Calculated properties

Mg16In2Al3Sn3 (P1), middle pair by PBE → electronic DOS in a window of about ±0.4 eV centered on the Fermi energy 0.411 states/eV per atom